Formula & Symmetry & System & Method & Energy of formation [eV per atom] \\
\hline
monoclinic MgMnF$_{4}$ & P2$_{1}$/c & - & r2SCAN+U+rVV10 & -3.39 \\
tetragonal LiAuTe & P4/nmm & - & DFT-r2SCAN & -0.42 \\
rhombohedral AgNbO$_{3}$ & R3 & - & DFT-r2SCAN & -2.08 \\
beta-NaFeO2-type LiInSe$_{2}$ & - & - & r2SCAN+rVV10 & -1.03 \\
monoclinic Sc$_{3}$NiSi$_{3}$ & C2/m & - & DFT-r2SCAN & -0.89 \\
Zr2FeCo3 & P63/mmc & - & DFT-PBE & -0.31 \\
hexagonal antiperovskite NaBa$_{3}$N & - & - & r2SCAN+rVV10 & -0.41 \\
monoclinic Zn$_{2}$Mn$_{2}$TeO$_{8}$ & C2/m & - & DFT-r2SCAN & -1.61 \\
Cs2LiScCl6 & Fm-3m & - & DFT-r2SCAN & -2.39 \\
tetragonal CsLuTiO$_{4}$ & P4/nmm & - & DFT-HSE06 & -3.01 \\
tetragonal Cu$_{4}$SiS$_{4}$ & I-42m & - & DFT-HSE06 & -0.34 \\
monoclinic Cs$_{3}$Ni$_{2}$O$_{5}$ & Cm & - & r2SCAN+U & -1.10 \\
tetragonal CoCu$_{2}$Be$_{2}$ & I4/mmm & - & DFT-r2SCAN & -0.17 \\
cubic ordered FeGa$_{0.5}$Al$_{0.5}$ & Fm-3m & - & DFT-PBEsol & -0.22 \\
Cs2NaScCl6 & R-3m & - & r2SCAN+rVV10 & -2.46 \\
tetragonal Sm$_{2}$V$_{2}$O$_{3}$S$_{2}$ & I4/mmm & - & DFT-r2SCAN & -2.65 \\
orthorhombic CNSF$_{3}$ & Cmc2$_{1}$ & - & r2SCAN+D4 & -0.69 \\
monoclinic Ag$_{3}$F$_{8}$ & P2$_{1}$/c & - & r2SCANh & -1.20 \\
monoclinic RbLiSi$_{2}$O$_{5}$ & P2$_{1}$/c & - & DFT-r2SCAN & -2.79 \\
hexagonal TiCrSi & P-62m & - & DFT-r2SCAN & -0.55 \\
tetragonal LaPtAl$_{3}$ & I4mm & - & DFT-PBE & -0.85 \\
orthorhombic Li$_{2}$MgGeS$_{4}$ & Pmn2$_{1}$ & - & DFT-PBE & -1.06 \\
monoclinic Cs$_{4}$HgBi$_{2}$ & C2/m & - & r2SCAN+rVV10 & -0.52 \\
Rb2SrBr2Cl2 & I212121 & no spin & r2SCAN+rVV10 & -2.35 \\
triclinic Zr$_{2}$NbBr$_{6}$ & P-1 & spin-unpolarized & r2SCAN+rVV10 & -1.32 \\
trigonal RbBaBiF$_{6}$ & P3 & - & DFT-HSE06 & -3.09 \\
tetragonal LuCo$_{4}$B$_{4}$ & P4$_{2}$/nmc & - & DFT-r2SCAN & -0.44 \\
monoclinic LiBe(SO$_{4}$)F & Cc & - & DFT-r2SCAN & -2.28 \\
hexagonal Li$_{2}$IrSi$_{3}$ & P6$_{3}$/mmc & - & DFT-PBE & -0.48 \\
alpha-CsCrCl$_{3}$ & - & - & DFT-PBE & -1.43 \\
monoclinic LiMnGe & P2$_{1}$/m & - & DFT-r2SCAN & -0.26 \\
Ir3TeBr7 & R3m & - & r2SCAN+rVV10 & -0.35 \\